Calculated properties

According to DFT-r2SCAN, Ce2PtGa (space group Amm2) has an enthalpy of formation of -0.87 eV atom⁻¹.
According to DFT-r2SCAN, GeTe₂ (space group #122) has an enthalpy of formation of -0.04 eV atom⁻¹.
At the DFT-r2SCAN level, Pd₁₃Te₂ (space group #2) shows an enthalpy of formation of -0.15 eV atom⁻¹.
According to DFT-r2SCAN, ZrGeSi (space group #187) has an enthalpy of formation of -0.15 eV atom⁻¹.
According to DFT-r2SCAN, LaRu₂Si₂ (space group #139) has an enthalpy of formation of -0.94 eV atom⁻¹.
At the DFT-r2SCAN level, Nd4Au2O9 (space group Pbcn) (no spin) shows an enthalpy of formation of -2.58 eV atom⁻¹.
At the DFT-r2SCAN level, SrMgAl (space group #74) shows an enthalpy of formation of -0.17 eV atom⁻¹.
At the DFT-PBEsol level, LiAcBi (space group #187) shows an enthalpy of formation of -0.75 eV atom⁻¹.
According to DFT-HSE06, wurtzite GaN (space group P63mc) has an enthalpy of formation of -0.56 eV atom⁻¹. When GaN (P63mc) is measured, the formation enthalpy is -37.7 kcal/mol (N2 equilibrium pressure).
According to DFT-HSE06, orthorhombic SrSnO₃ (space group #62) has an enthalpy of formation of -2.27 eV atom⁻¹.
At the DFT-r2SCAN level, Nd₃S₄ (space group #220) shows an enthalpy of formation of -2.34 eV atom⁻¹. As measured, it has a formation enthalpy of -388 kcal/mol, or -2.4 eV/atom (298 K).
At the DFT-r2SCAN level, YCuSi₂ (space group #12) shows an enthalpy of formation of -0.61 eV atom⁻¹.
According to DFT-r2SCAN, Y₄RuCd (space group #216) has an enthalpy of formation of -0.33 eV atom⁻¹.
According to r²SCAN+rVV10, Sr₃Nb₂O₈ (space group #166) has an enthalpy of formation of -3.18 eV atom⁻¹.
According to DFT-r2SCAN, Sc₄GaO (space group #63) has an enthalpy of formation of -1.27 eV atom⁻¹.
At the DFT-r2SCAN level, Y₅Al₃ (space group #193) shows an enthalpy of formation of -0.33 eV atom⁻¹.